## InAuAs2 in P2/m
r2SCAN results
reflectance (λ = 450 nm): 62 %
reflectance (λ = 550 nm): 66 %
reflectance (λ = 633 nm): 64 %
reflectance (λ = 650 nm): 63 %

## GaAgHf in P-6m2
r2SCAN results
reflectance (λ = 450 nm): 46 %
reflectance (λ = 550 nm): 51 %
reflectance (λ = 633 nm): 54 %
reflectance (λ = 650 nm): 53 %

## Pt2InBi in P-6m2
r2SCAN results
reflectance (λ = 450 nm): 53 %
reflectance (λ = 550 nm): 65 %
reflectance (λ = 633 nm): 64 %
reflectance (λ = 650 nm): 65 %

## Au10Pt2Ca in Fmmm
r2SCAN results
reflectance (λ = 450 nm): 51 %
reflectance (λ = 550 nm): 57 %
reflectance (λ = 633 nm): 60 %
reflectance (λ = 650 nm): 61 %